r2SCAN meta-GGA predicts that an In atom (bonded to 6 O at 2.13 to 2.34 Å) in amorphous In-Ga oxide (In:Ga = 3:1) (defect-free, quenched sample 3) (remark: such values missed their lab check, which had only other elements; a learned potential made the glass) has a ¹¹⁵In quadrupolar coupling constant C_Q of 220 MHz and an electric field gradient asymmetry parameter of 0.05. r2SCAN meta-GGA predicts that an In atom (with a share of the trapped electrons; neighbours O at 2.09, 2.09 and 2.15 Å; nearest metal Ga at 2.62 Å; 3.93 Å from the defect) at interstitial H (charge -1; as a hydroxyl; nearest metals Ga at 2.2 Å, In at 2.5 Å, Zn at 2.6 Å, Ga at 2.7 Å and Ga at 2.8 Å) in a-InGaZnO$_{4}$ model prepared by cooling at 3 K/ps (remark: such values missed their lab check, which had only other elements; a learned potential made the glass; it may ionize in a larger cell; metals trap two of the electrons, and in HSE06 such forms are almost never as stable as charge +1; includes a lasting rearrangement of the glass) has a ¹¹⁵In quadrupolar coupling constant C_Q of -302 MHz and an electric field gradient asymmetry parameter of 0.79. r2SCAN with semicore states gives an In atom (bonded to 7 O at 2.19 to 2.42 Å) in amorphous In2O3 (defect-free, quenched sample 4) (remark: such values missed their lab check, which had only other elements; a learned potential made the glass; the sign means little, as η is near 1) a ¹¹⁵In quadrupolar coupling constant C_Q of 169 MHz. LAK on r2SCAN geometries predicts that an In atom (bonded to 4 O and 1 H; to 5 O without the defect; 2.22 Å from the defect) at an O vacancy holding two H (charge 0; as two H on metals; the missing O was bonded to 4 In; nearest metals In at 2.1 Å, In at 2.2 Å, In at 2.2 Å, In at 2.3 Å and Zn at 3.5 Å) in indium zinc oxide (amorphous, 1 In per 1 Zn) (remark: such values missed their lab check, which had only other elements; a learned potential made the glass) has a ¹¹⁵In quadrupolar coupling constant C_Q of -166 MHz. LAK on r2SCAN geometries gives an In atom (bonded to 5 O at 2.08 to 2.29 Å) in amorphous In-Ga-Zn oxide (In:Ga:Zn = 2:1:1) (defect-free, quenched sample 3) (remark: such values missed their lab check, which had only other elements; a learned potential made the glass) a ¹¹⁵In quadrupolar coupling constant C_Q of -225 MHz. r2SCAN meta-GGA gives an In atom (neighbours O at 2.07, 2.10, 2.11, 2.13 and 2.34 Å; nearest metal Zn at 2.94 Å; 2.56 Å from the defect) at interstitial H (charge +1; as a hydroxyl; nearest metals In at 2.6 Å, Ga at 2.6 Å, In at 2.8 Å, In at 3.1 Å and In at 3.1 Å) in amorphous indium gallium zinc oxide with an atomic ratio of In:Ga:Zn = 3:2:1 (remark: such values missed their lab check, which had only other elements; a learned potential made the glass; includes a lasting rearrangement of the glass) a ¹¹⁵In quadrupolar coupling constant C_Q of 108 MHz and an electric field gradient asymmetry parameter of 0.66. r2SCAN with semicore states gives an In atom (bonded to 6 O at 2.14 to 2.25 Å) in amorphous indium gallium zinc oxide with an atomic ratio of In:Ga:Zn = 10:1:1 (quenched, defect-free, sample ID 4) (remark: such values missed their lab check, which had only other elements; a learned potential made the glass) a ¹¹⁵In quadrupolar coupling constant C_Q of 144 MHz. HSE06 on r2SCAN geometries gives an In atom (bonded to 6 O; 2.73 Å from the defect) at interstitial H (charge -1; as a hydroxyl; nearest metals Ga at 2.6 Å, In at 2.6 Å, In at 2.6 Å, In at 2.7 Å and In at 3.2 Å) in indium gallium oxide (amorphous, 1 In per 1 Ga) (remark: such values missed their lab check, which had only other elements; a learned potential made the glass; it may ionize in a larger cell; metals trap two of the electrons, and in HSE06 such forms are almost never as stable as charge +1) a ¹¹⁵In quadrupolar coupling constant C_Q of -103 MHz. LAK on r2SCAN geometries predicts that an In atom (bonded to 6 O; 3.60 Å from the defect) at interstitial H (charge -1; as H on metal; nearest metals In at 1.9 Å, In at 2.1 Å, In at 2.9 Å, In at 3.0 Å and Zn at 3.4 Å) in amorphous indium gallium zinc oxide with an atomic ratio of In:Ga:Zn = 4:1:1 (remark: such values missed their lab check, which had only other elements; a learned potential made the glass; usually not the lowest form at this charge; the sign means little, as η is near 1) has a ¹¹⁵In quadrupolar coupling constant C_Q of -238 MHz. r2SCAN meta-GGA predicts that an In atom (bonded to 6 O; 3.81 Å from the defect) at an O vacancy (charge +2; the missing O was bonded to 2 Ga and 1 Zn; nearest metals Ga at 1.8 Å, Zn at 2.0 Å, Ga at 2.7 Å, Zn at 3.0 Å and Zn at 3.5 Å) in amorphous indium gallium zinc oxide with an atomic ratio of In:Ga:Zn = 1:3:6 (remark: such values missed their lab check, which had only other elements; a learned potential made the glass; includes a lasting rearrangement of the glass) has a ¹¹⁵In quadrupolar coupling constant C_Q of -186 MHz and an electric field gradient asymmetry parameter of 0.30. LAK on r2SCAN geometries predicts that an In atom (bonded to 5 O; 3.99 Å from the defect) at an O vacancy holding two H (charge 0; as two H on metals; the missing O was bonded to 3 In and 1 Ga; nearest metals Ga at 1.9 Å, In at 2.3 Å, In at 2.3 Å, In at 2.4 Å and In at 3.5 Å) in amorphous indium gallium zinc oxide with an atomic ratio of In:Ga:Zn = 5:1:3 (remark: such values missed their lab check, which had only other elements; a learned potential made the glass) has a ¹¹⁵In quadrupolar coupling constant C_Q of -174 MHz. LAK on r2SCAN geometries gives an In atom (neighbours O at 2.08, 2.13, 2.14, 2.16 and 2.18 Å; nearest metal In at 3.24 Å; 2.47 Å from the defect) at an O vacancy (charge +2; the missing O was bonded to 1 In, 1 Ga and 2 Zn; nearest metals Zn at 2.1 Å, In at 2.5 Å, Ga at 2.6 Å, Zn at 2.7 Å and Zn at 3.5 Å) in amorphous indium gallium zinc oxide with an atomic ratio of In:Ga:Zn = 4:2:3 (remark: such values missed their lab check, which had only other elements; a learned potential made the glass; includes a lasting rearrangement of the glass) a ¹¹⁵In quadrupolar coupling constant C_Q of 236 MHz and an electric field gradient asymmetry parameter of 0.33. LAK on r2SCAN geometries predicts that an In atom (bonded to 5 O at 2.07 to 2.38 Å) in amorphous In-Ga-Zn oxide (In:Ga:Zn = 1:1:2) (defect-free, quenched sample 3) (remark: such values missed their lab check, which had only other elements; a learned potential made the glass) has a ¹¹⁵In quadrupolar coupling constant C_Q of 188 MHz. r2SCAN with semicore states predicts that an In atom (bonded to 5 O at 2.04 to 2.60 Å) in indium zinc oxide (amorphous, 1 In per 5 Zn) (quenched, defect-free, sample ID 1) (remark: such values missed their lab check, which had only other elements; a learned potential made the glass) has a ¹¹⁵In quadrupolar coupling constant C_Q of 320 MHz. r2SCAN meta-GGA predicts that an In atom (bonded to 5 O; 3.92 Å from the defect) at an O vacancy holding one H (charge +1; as H on metal; the missing O was bonded to 2 In and 1 Ga; nearest metals In at 2.0 Å, In at 2.1 Å, Ga at 2.8 Å, In at 3.1 Å and Ga at 3.2 Å) in indium gallium oxide (amorphous, 2 In per 1 Ga) (remark: such values missed their lab check, which had only other elements; a learned potential made the glass; includes a lasting rearrangement of the glass; the sign means little, as η is near 1) has a ¹¹⁵In quadrupolar coupling constant C_Q of 299 MHz and an electric field gradient asymmetry parameter of 0.94. r2SCAN meta-GGA gives an In atom (bonded to 5 O; 3.89 Å from the defect) at an O vacancy holding two H (charge 0; as two H on metals; the missing O was bonded to 2 In, 1 Ga and 1 Zn; nearest metals In at 1.6 Å, Ga at 1.8 Å, Zn at 2.7 Å, In at 3.3 Å and Ga at 3.8 Å) in amorphous indium gallium zinc oxide with an atomic ratio of In:Ga:Zn = 1:3:2 (remark: such values missed their lab check, which had only other elements; a learned potential made the glass; the structure isn't a minimum in HSE06; includes a lasting rearrangement of the glass) a ¹¹⁵In quadrupolar coupling constant C_Q of 270 MHz and an electric field gradient asymmetry parameter of 0.61.